Computed values

With r2SCAN with semicore states, we obtain for a Zn atom (bonded to 5 O at 1.96 to 2.32 Å) in amorphous In-Ga-Zn oxide (In:Ga:Zn = 2:1:1) (defect-free, quenched sample 8) (remark: such values missed their lab check; a learned potential made the glass) a ⁶⁷Zn quadrupole coupling C_Q (eQV_zz/h) of 31.3 MHz.

Calculations on Mg grain-boundary diffusion in the (101̄1)[12̄10] symmetric tilt GB of HCP Ru with GGA-PBEsol (remark: the same calculation in r2SCAN missed its lab check) yield an energy difference between substitutional Mg and the most stable state of Mg there of 0.00 eV and a ΔE(Mg_Ru–V_Ru) vs. the lowest-energy Mg configuration there of 1.68 eV.

With rev-vdW-DF2, we obtain for the band of the Ge-B stretch of BH2 bonded to Ge and Si (mixed with the bend of SiH bonded to B and two Si; skeletal bend at SiH bonded to B and two Si; the lower in wavenumber of 2 such; one mode per cell) at the reacting site after the step BH3(g) → BH2* + H* (at the two atoms of one dimer (bare Si and bare Ge)) on Si(001)-2×1 with all other surface sites capped by H (2.4 nm² surface cell) (remark: not checked against measurements; other bonds also changed, which the equation doesn't show; the product may have lower forms) an IR intensity per cell with the field normal to the surface of 0.7 km/mol.

Calculations on an ordered monolayer of the thiol C8H18S (R-SH → RS* + ½ H2, R = octyl) on Cu(110) (clean surface) (1-molecule cell, 3.72 molecules/nm²) with r2SCAN+rVV10 on rev-vdW-DF2 geometries (remark: not checked against measurements) yield a work function of the bare surface of 4.55 eV.